Calculated properties

HfV2P (#63), (110) face, 12.6 Å film | DFT-PBEsol | E_surf 2.91 J m⁻²
MnCoGa (I4mm), (110) surface, 8.3 Å film | DFT-HSE06 (remark: doubtful: it includes the strain energy of another functional's geometry) | E_surf 1.38 J m⁻²
HgZnSSe (#6), (010) face, 14.1 Å film | DFT-HSE06 | E_surf 0.19 J m⁻²
PtNi2Cu5 (#139), (100) face, 7.2 Å film | HISS (remark: doubtful: it includes the strain energy of another functional's geometry) | E_surf 1.70 J m⁻²